{"compound": "orthorhombic Pt5Cu2Sn", "space_group": "Pbam", "method": "DFT-r2SCAN", "shear modulus [GPa]": 59, "Young's modulus [GPa]": 161}